First-principles data

## Ga3AlSeTe5 (Cm), (010)-oriented surface, t_film = 4.1 Å
HISS results
theoretical smallest direct gap: 2.631 eV

## calcium iodide (CaI2) (R-3m), isolated sheet, number of layers: 1
HSE06+D3 results
theoretical smallest direct gap: 5.615 eV

## LaAgSeTe (R-3m), (11-20)-oriented surface, t_film = 11.8 Å
r²SCAN+rVV10 results
theoretical smallest direct gap: 1.842 eV

## lead tin selenide Pb3SnSe4 (C2/m), (010)-oriented surface, t_film = 8.6 Å
HSE06 hybrid DFT results
theoretical smallest direct gap: 1.542 eV

## Cs3H2F (I4/mmm), (110)-oriented surface, t_film = 9.2 Å
r2SCAN meta-GGA results
theoretical smallest direct gap: 3.246 eV

## lanthanum disulfide (LaS2) (Pnma), (100)-oriented surface, t_film = 8.0 Å
HSE06 hybrid DFT results
remark: doubtful: the cells may differ in a second way, such as a distortion that only some of them made, so their differences needn't come from the stated change
theoretical smallest direct gap: 2.673 eV

## CsC2N5 (C2/c), (001) surface, 12.0 Å film
r²SCAN+SOC results
theoretical smallest direct gap: 4.779 eV

## barium orthogermanate (Ba2GeO4) (I4/mmm), (001)-oriented surface, t_film = 12.9 Å
HSEsol results
theoretical smallest direct gap: 3.492 eV